Calculated properties

| crystal | case | functional | remark | result |
|---|---|---|---|---|
| rutile TiO2 with 2 Nd for Ti and 1 O vacancy in 8 formula units | lowest arrangement found, stress-free, space group P1 | DD-PBE0 on r²SCAN+rVV10 geometries | not checked against measurements; the rutile cell is partly reconstructed; 4f levels left out | theoretical band gap E<sub>g</sub> 4.5 eV |
| tetragonal Hf<sub>0.5</sub>Zr<sub>0.5</sub>O<sub>2</sub> (P42/nmc) whose cation sites are 6.25% Al and 3.12% Ce and whose O sites are 1.56% vacant for charge compensation | cell and ions relaxed to zero stress, single Zr<sub>15</sub>Hf<sub>14</sub>Al<sub>2</sub>CeO<sub>63</sub> SQS cell | HSE06 | not checked against measurements; the tetragonal cell is distorted, and is tetragonal only on average | theoretical band gap E<sub>g</sub> (counting any defect levels) 4.1 eV |
| polar orthorhombic (Pca21) HfO2 with Si on 3.12% of the cation sites and uncompensated vacancies on 1.56% of the O sites | stress-free, one quasi-random Hf31SiO63 cell, lowest unconstrained path found for polarization reversal in 32 formula units | HSE06 on r²SCAN+rVV10 geometries | the saddle is unconfirmed | theoretical band gap E<sub>g</sub> (at the transition state) 2.7 eV |
| Hf<sub>0.5</sub>Zr<sub>0.5</sub>O<sub>2</sub>:Si (6.25 cat%) in the monoclinic P21/c phase | epitaxially strained to the (001) plane of the polar phase at 0% biaxial strain, in its own lowest-energy orientation, single Hf<sub>15</sub>Zr<sub>15</sub>Si<sub>2</sub>O<sub>64</sub> SQS | r²SCAN+rVV10 | not checked against measurements; the monoclinic phase is strongly distorted | theoretical band gap E<sub>g</sub> (counting any defect levels) 4.5 eV |
| wurtzite AlN:Si with 6.25% cation-site substitution and 2.08% of cation sites vacant for charge compensation | (0001) film, +1% biaxial strain, one Al<sub>44</sub>Si<sub>3</sub>N<sub>48</sub> SQS | HSE06 on r²SCAN+rVV10 geometries | this method missed its lab check | theoretical band gap E<sub>g</sub> (counting any defect levels) 4.0 eV |
| monolayer NbOI<sub>2</sub> in the NbOI<sub>2</sub>-type structure | at -2% strain along the metal-oxygen chain axis with the other axis held, relaxed from a polar start | r²SCAN+rVV10 | not checked against measurements; it has no polar well | theoretical band gap E<sub>g</sub> 0.9 eV |
| SrHfO<sub>3</sub>-based perovskite alloy with 1 La on the Sr sublattice and 1 N on the O sublattice per 8 formula units | lowest in energy of the configurations tested, no applied stress, space group Pm | DD-PBE0 on r²SCAN+rVV10 geometries | not checked against measurements | theoretical band gap E<sub>g</sub> 5.1 eV |
| AlN in the flat-layer P6_3/mmc-type hexagonal structure (planarity imposed), with Mg on 4.17% and Ta on 2.08% of cation sites | cell and ions relaxed to zero stress, single Al<sub>45</sub>Mg<sub>2</sub>TaN<sub>48</sub> SQS cell | GGA-PBEsol | the same calculation in HSE06 missed its lab check | theoretical band gap E<sub>g</sub> (counting any defect levels) 2.1 eV |
| polar orthorhombic (Pca21) ZrO2 with Ga on 3.12% of the cation sites and Nb on 3.12% of the cation sites | stress-free, one quasi-random Zr30GaNbO64 cell, uniform polarization reversal through the tetragonal structure | HSE06 on r²SCAN+rVV10 geometries | - | theoretical band gap E<sub>g</sub> (at the transition state) 4.9 eV |
| AlN in the sodium chloride structure with Be occupying 8.33% of the cation positions and O occupying 8.33% of the anion positions | cell and ions relaxed to zero stress, single Al<sub>44</sub>Be<sub>4</sub>N<sub>44</sub>O<sub>4</sub> SQS cell | r²SCAN | the same calculation in HSE06 missed its lab check | theoretical band gap E<sub>g</sub> (counting any defect levels) 5.5 eV |
| monoclinic ZrO<sub>2</sub> (P21/c), 6.25% Ce on cation sites, with adjacent dopant planes stacked along the polar phase's c axis | Zr<sub>30</sub>Ce<sub>2</sub>O<sub>64</sub> cell at its equilibrium lattice parameters | HSE06 on r²SCAN+rVV10 geometries | not checked against measurements | theoretical band gap E<sub>g</sub> (counting any defect levels) 4.0 eV |
| 5 ML film of WS<sub>2</sub> with layer sequence (AbA)(BcB)(CaC)(AbA)(BcB) | atomic planes listed from the bottom, A/B/C for anions and a/b/c for cations | HSE06 on r²SCAN+rVV10 geometries | not checked against measurements | theoretical band gap E<sub>g</sub> 1.6 eV |
| rutile TiO2 with 2 Dy for Ti and 1 O vacancy in 16 formula units | lowest arrangement found, stress-free, space group P1 | DD-PBE0 on r²SCAN+rVV10 geometries | not checked against measurements; the rutile cell is partly reconstructed; the rutile cell can't hold a distortion that may lower it; 4f levels left out | theoretical band gap E<sub>g</sub> 3.5 eV |
| polar orthorhombic HfO<sub>2</sub> whose cation sites are 6.25% Y and 3.12% Si, with 1.56% of the O sites vacant to compensate | cell and ions relaxed to zero stress, single Hf<sub>29</sub>Y<sub>2</sub>SiO<sub>63</sub> SQS cell | LDA | not checked against measurements | theoretical band gap E<sub>g</sub> (counting any defect levels) 3.9 eV |
| ZB GaN containing 4.17% yttrium (cation basis) | cell and ions relaxed to zero stress, single Ga<sub>46</sub>Y<sub>2</sub>N<sub>48</sub> SQS cell | HSE06 on r²SCAN+rVV10 geometries | this method missed its lab check | theoretical band gap E<sub>g</sub> (counting any defect levels) 3.1 eV |
| 75 cat.% Zr-doped tetragonal HfO<sub>2</sub> (P42/nmc), dopants filling adjacent cation planes in turn normal to the polar-phase b axis | Zr<sub>24</sub>Hf<sub>8</sub>O<sub>64</sub> cell at its equilibrium lattice parameters | r²SCAN+rVV10 | - | theoretical band gap E<sub>g</sub> (counting any defect levels) 4.7 eV |